Simulation summary

Formula & System & Method & Remark & Result \\
\hline
β-Si3N4(0001) slab terminated by 6.0 NH2 and 6.0 NH per square nanometer of surface & N atom (in a molecule with no bond to the surface; bonded to C and Ta) of intact adsorbed Ta(NtBu)(NEt2)3, surface coverage 0.67 nm⁻² & r2SCAN ΔSCF on r2SCAN+rVV10 geometries & not checked against measurements & core-level N 1s binding-energy shift (relative to N bonded to C and Ta in gaseous Ta(NtBu)(NEt2)3) -0.69 eV; initial-state part of the N 1s shift (relative to N bonded to C and Ta in gaseous Ta(NtBu)(NEt2)3) 0.00 eV; final-state (screening) part of the N 1s shift (relative to N bonded to C and Ta in gaseous Ta(NtBu)(NEt2)3) -0.69 eV \\
bare TiN(100) surface & N atom (in C2H6N; bonded to 2 C, and to Ti of the surface) of the adsorbed product of the step ZrCp(NMe2)3 → Zr(C5H5)(NMe2)2* + NMe2*, surface coverage 0.86 nm⁻² & RPBE ΔSCF on r2SCAN+rVV10 geometries & not checked against measurements; the program warned about the relaxation's electronic state; the product may have lower forms; the hole is probably overscreened in this small cell & core-level N 1s binding-energy shift (relative to N bonded to 2 C and Zr in gaseous ZrCp(NMe2)3, a mean over 3 such atoms, after adding the adsorbate-free surface's work function) -2.20 eV \\
Al2SiO5/GaN(0001) & N atom (bonded to 1 Si at 1.89 Å and 3 Ga at 1.95 to 1.98 Å; bonded to the added Si; 1.6 Å into the GaN from the interface at the Ga face (0001) of GaN) at a Ga dangling bond (backed by three N) with Si in place of the Ga (charge 0; 0.7 Å into the GaN from the interface at the Ga face (0001) of GaN) in a stack & HSE06 ΔSCF & atoms' shifts narrowly missed their lab check; one small model of the interface & N 1s CLS vs. the mean BE in the defect-free GaN interior 0.20 eV \\
Si3N4/Si(001) interface & N atom (bonded to 1 H at 1.02 Å and 2 Si at 1.77 to 1.79 Å; bonded to the added H; 0.4 Å into the Si from the interface) at interstitial H (charge +1; 0.4 Å into the amorphous Si3N4 from the interface) in a stack & PBEsol ΔSCF on HSE06 geometries & atoms' shifts narrowly missed their lab check; one small model of the interface; a bond of the stack has broken & XPS binding-energy shift of N 1s from the same atom's defect-free value 0.65 eV; initial-state term of ΔEB(N 1s) relative to the same atom in the defect-free model 0.64 eV; core-hole screening contribution to the N 1s shift with respect to the same atom in the absence of the defect 0.01 eV \\
wurtzite GaN & substitutional Be impurity at the Ga site adjacent to a substitutional Al impurity at the Ga site, charge -1, atom: N with 1 Be at 1.85 Å, 1 Al at 1.88 Å and 2 Ga at 1.93 Å, 1.9 Å from the defect & PBEsol ΔSCF on r2SCAN geometries & such values missed their lab check & N 1s core-level shift (CLS) referenced to the ideal bulk crystal -0.92 eV \\
a-InGaZnO4 (6.9 OH/nm²) & N atom (bonded to 2 C and Ta; accepting an H bond from O; one of 2 alike) of intact adsorbed Ta(NMe2)5, surface coverage 0.86 nm⁻² & HSE06 ΔSCF on r2SCAN+rVV10 geometries & not checked against measurements; one small patch, and a learned potential made the glass; the surface is metastable, as it has a lower form; at best metastable, as a reacted form is lower & core-level N 1s binding-energy shift relative to N bonded to 2 C and Ta in gaseous Ta(NMe2)5, a mean over 5 such atoms -0.02 eV \\
Si3N4 on the polar faces of GaN & N atom (bonded to 4 Ga at 1.87 to 2.02 Å; 3.2 Å from the defect's centre; 5.9 Å into the GaN from the interface at the N face (000-1) of GaN) at an N vacancy (charge +3; 6.0 Å into the GaN from the interface at the N face (000-1) of GaN) in a stack & r2SCAN ΔSCF on HSE06 geometries & atoms' shifts narrowly missed their lab check; one small model of the interface; a final state kept from drawing electrons into an empty level & N 1s CLS vs. the mean BE in the defect-free GaN interior 1.33 eV \\
α-cristobalite SiO2(101) surface with 4.9 single silanol groups per nm² & N atom (in C16H41N4Nb; bonded to 2 C and Nb) of reacted Nb(NtBu)(NEt2)3 (turned into C16H41N4Nb (with H2 from the slab, on O)), surface coverage 0.61 nm⁻² & PBEsol ΔSCF on r2SCAN+rVV10 geometries & not checked against measurements; other products may be lower & core-level N 1s binding-energy shift (relative to N bonded to 2 C and Nb in gaseous Nb(NtBu)(NEt2)3, a mean over 3 such atoms) 1.12 eV \\
pseudomorphic Al0.25Ga0.75N on GaN(0001) & N atom (bonded to 1 Al at 1.92 Å and 3 Ga at 1.94 to 1.97 Å; 3.2 Å from the defect's centre; 1.0 Å into the Al0.25Ga0.75N from the interface at the Ga face (0001) of GaN) at an N vacancy (charge +1; 1.6 Å into the GaN from the interface at the Ga face (0001) of GaN) in a stack & PBEsol ΔSCF on HSE06 geometries & atoms' shifts narrowly missed their lab check; one small model of the interface; the alloy is an ordered stand-in; includes this model's interface dipole & N 1s CLS vs. the mean BE in the defect-free GaN interior 0.33 eV; initial-state component of the N 1s binding-energy shift, referenced to the average peak position inside the pristine GaN 0.35 eV; N 1s final-state shift vs. the average peak position in the interior of the pristine GaN -0.02 eV \\